Q: What does r2SCAN + transition-state theory with a kT/h prefactor give for a Si dangling bond backed by two C and one N near the nitrided SiO2/4H-SiC(11-20) interface (0.6 Å into the 4H-SiC from interface 2, total charge -1, reaction: Si-H + H in a bond of the channel → bare Si + H2) (remark: one path at one site in one model; the bonds that change differ from those named; the same calculation in HSE06 missed its lab check)?
A: The log10 of the ZPE-corrected forward rate constant in s⁻¹ at 125 °C is -5.6, the log10 of the ZPE-corrected forward rate constant in s⁻¹ at 400 °C is 2.2, the log10 kr (s⁻¹, ZPE-corrected, T = 125 °C) is 6.6 and the log10 kr (s⁻¹, ZPE-corrected, T = 400 °C) is 9.4.

Q: What does r2SCAN + transition-state theory with a kT/h prefactor give for oxygen vacancy (V_O) in the vicinity of the Si4O5N2/Si(001) interface (0.8 Å into the amorphous Si4O5N2 from interface 1, total charge +1, reaction: among the atoms of Si-H-Si, a step that breaks Si-H and forms N-H) (remark: one path at one site in one model; a more direct path may be much lower; not checked against measurements)?
A: The log10 of the ZPE-corrected forward rate constant in s⁻¹ at 125 °C is -24.0, the log10 of the ZPE-corrected forward rate constant in s⁻¹ at 400 °C is -8.7, the log10 kr (s⁻¹, ZPE-corrected, T = 125 °C) is -4.8 and the log10 kr (s⁻¹, ZPE-corrected, T = 400 °C) is 2.7.

Task: estimate the HSE06 + transition-state theory with a kT/h prefactor result for a regular O atom near the interface of amorphous Al2O3 on β-Ga2O3(-201) (5.4 Å into the amorphous Al2O3 from interface 2, total charge +1, reaction: O-H → H on another O, sought towards the channel's middle) (remark: one path at one site in one model; the reactants have a lower arrangement; not checked against measurements).
Answer: log10 of the ZPE-corrected forward rate constant in s⁻¹ at 125 °C 7.5 and log10 of the ZPE-corrected forward rate constant in s⁻¹ at 400 °C 9.9

Task: estimate the HSE06 + transition-state theory with a kT/h prefactor result for a Si dangling bond (backed by three Si, a centre of the Pb family) near the interface of structural model 2 of the Si(001)/SiO2 interface (1.2 Å into the Si from interface 2, total charge 0, reaction: Si-H + HF → Si-F + H2) (remark: one path at one site in one model; more than one step, with one saddle converged; not checked against measurements).
Answer: log10 of the ZPE-corrected forward rate constant in s⁻¹ at 125 °C -6.6 and log10 of the ZPE-corrected forward rate constant in s⁻¹ at 400 °C 1.6

Q: What does HSE06 + transition-state theory with a kT/h prefactor give for O vacancy in the vicinity of the a-InGaZn4O7/a-Al2O3 interface (0.2 Å into the amorphous Al2O3 from interface 1, total charge +1, reaction: H in the O vacancy → the vacancy + H on a nearby anion) (remark: one path at one site in one model; may include a change elsewhere in the stack; not checked against measurements)?
A: The log10 of the ZPE-corrected forward rate constant in s⁻¹ at 125 °C is -2.6, the log10 of the ZPE-corrected forward rate constant in s⁻¹ at 400 °C is 4.0, the log10 kr (s⁻¹, ZPE-corrected, T = 125 °C) is -1.1 and the log10 kr (s⁻¹, ZPE-corrected, T = 400 °C) is 4.9.

Task: estimate the r2SCAN + transition-state theory with a kT/h prefactor result for regular network O atom close to the interface of amorphous SiO2 on amorphous InGaZnO4 (4.3 Å into the amorphous InGaZnO4 from interface 2, total charge +1, reaction: O-H → H on another O, sought towards the channel's middle) (remark: one path at one site in one model; not checked against measurements).
Answer: log10 of the ZPE-corrected forward rate constant in s⁻¹ at 125 °C 9.7 and log10 of the ZPE-corrected forward rate constant in s⁻¹ at 400 °C 11.3

Q: What does HISS + transition-state theory with a kT/h prefactor give for O vacancy close to the GaN(1-100)/SiO2 interface (0.7 Å into the amorphous SiO2 from interface 1, total charge +1, reaction: H in the O vacancy → the vacancy + H on a nearby anion) (remark: one path at one site in one model; not checked against measurements)?
A: The log10 of the ZPE-corrected forward rate constant in s⁻¹ at 125 °C is -7.0, the log10 of the ZPE-corrected forward rate constant in s⁻¹ at 400 °C is 1.4, the log10 kr (s⁻¹, ZPE-corrected, T = 125 °C) is 7.9 and the log10 kr (s⁻¹, ZPE-corrected, T = 400 °C) is 10.2.

Task: estimate the HSE06 + transition-state theory with a kT/h prefactor result for an N dangling bond bonded to three Ga, close to the interface of Si3N4 on polar GaN faces (0.9 Å into the GaN from interface 2, the N face, (000-1), of GaN against Si3N4, total charge 0, reaction: N-H + H′2 → N-H′ + HH′) (remark: one path at one site in one model; more than one step, with one saddle converged; not checked against measurements).
Answer: log10 of the ZPE-corrected forward rate constant in s⁻¹ at 125 °C -13.3, log10 of the ZPE-corrected forward rate constant in s⁻¹ at 400 °C -2.3, log10 kr (s⁻¹, ZPE-corrected, T = 125 °C) -4.3 and log10 kr (s⁻¹, ZPE-corrected, T = 400 °C) 3.0